crystal & symmetry & system & method & remark & E_surf [J/m2] & measured \\
\hline
AlCoMo4Ti2 & R-3m & (01-12) facet & r²SCAN & - & 2.77 & - \\
Mo3Se3Tl & P63/m & (11-20) facet & r²SCAN & - & 0.18 & - \\
Sc6Cu2O & P21/c & (10-3) surface & r2SCAN+rVV10 & - & 1.81 & - \\
Co3Sn4 & C2/m & (20-1) facet & r²SCAN & - & 1.04 & - \\
ordered W0.5Mo0.5 & Cmmm & (112) facet & r²SCAN & - & 3.50 & - \\
AuHf2 & P63/mmc & (20-21) facet & r²SCAN & - & 1.52 & - \\
Ba3O6Tl2 & I4/mmm & (110) facet & r²SCAN & - & 0.59 & - \\
AlGeMn & P4mm & (001) facet & r²SCAN & - & 1.22 & - \\
As4S6 & Fd-3m & (551) surface & r2SCAN+rVV10 & - & 0.07 & - \\
BiO6Ru2 & P-31m & (10-11) facet & r²SCAN & - & 0.83 & - \\
Mg32S6Se25Te & R3m & (11-23) facet & r²SCAN & - & 0.60 & - \\
Ga4LiRh8Sc3 & Pm-3m & (110) facet & r²SCAN & - & 1.82 & - \\
Hf4O16PbZr3 & P1 & (100) facet & r²SCAN & may be polar & 1.39 & - \\
AgGa2MgNaS6Zn & C2 & (10-1) facet & r²SCAN & - & 0.47 & - \\
ordered Sr0.5Ca0.5I2 & P2/c & (111) facet & r2SCAN+rVV10 & - & 0.28 & - \\
Al2Li2Rh2SiZn & P-4m2 & (201) facet & r²SCAN & - & 1.29 & - \\
antifluorite Li2Te & Fm-3m & (331) facet & r2SCAN+rVV10 & - & 0.43 & - \\
CaN2Ta2 & R-3m & (01-15) facet & r²SCAN & - & 1.47 & - \\
Cd7Mg8P32PtSn16 & P-4 & (112) facet & r²SCAN & may be polar & 0.82 & - \\
Hg4Mg3S13Si3 & P-43n & (211) facet & r2SCAN+rVV10 & - & 0.22 & - \\
Co2Se13Ta4 & C2/m & (40-1) facet, without spin polarization & r2SCAN+rVV10 & - & 0.27 & - \\
GeO6Sn2 & P21/c & (10-4) facet & r2SCAN+rVV10 & - & 1.59 & - \\
Sr10Ca2Ga4Al10O32Te & I-4 & (100) surface & r²SCAN & perhaps lowered by a distortion & 1.26 & - \\
BrCuHgTe & Pmma & (010) facet & r2SCAN+rVV10 & - & 0.31 & - \\
La8LuSc7SbAsSe12S8Br2 & P1 & (001) surface & r²SCAN & - & 0.68 & - \\
Be2InN5Si2 & C2 & (10-2) facet & r²SCAN & - & 2.25 & - \\
Sc2Se4Zn & Pnma & (100) facet & r²SCAN & - & 0.57 & - \\
Nb3Ge5As & C2 & (13-1) surface & r2SCAN+rVV10 & - & 1.54 & - \\
BaWS4 & I41/acd & (213) surface & r2SCAN+rVV10 & - & 0.30 & - \\
Mo3C2 & Cmcm & (001) surface & r²SCAN & perhaps lowered by a distortion & 2.35 & - \\
Ti2TcFe & R-3m & (02-21) surface & r²SCAN & - & 2.71 & - \\
pure-silica chabazite (O2Si) & R-3m & (10-14) facet & r2SCAN+rVV10 & may be polar & 1.13 & O2Si (amorphous): mean surface energy = 0.26 J/m² (siloxane (Si-O-Si) surface) \\